Computed values

According to HSE06 ΔSCF on r2SCAN+rVV10 geometries, a surface Si atom (bonded to H and 2 Si, and to Ga of the adsorbate; 0.1 Å above the adsorbate-free surface's top heavy atom) beside reacted GaCl3 (inserted into a surface Si-Si bond) on H–Si(100)(2×1) with one Si–H bond per dimer atom (areal coverage of 0.85 per square nanometer) (remark: its lab check passed, but had no case like this; other products may be lower) has a Si 2p3/2 core ionization energy (relative to the vacuum level of the surface with no adsorbate, calibrated using one experimental peak) of 104.06 eV and a Si 2p3/2 core-level shift with respect to the substrate line of 0.15 eV.